Simulation summary

the gas-phase dissociative ionization e⁻ + NbO(OH)3 → NbO(OH)2 + OH⁺ + 2 e⁻ | ωB97M-V//ωB97X-D3(BJ) (remark: not checked against measurements) | thermochemical threshold energy at 0 K: 18.04 eV